Simulation summary

cubic TiF in Fm3̄m, at a pressure of 10 GPa
functional: MACE-MPA-0 (machine-learned potential)
H − H(P42/mmc): 316.0 meV/atom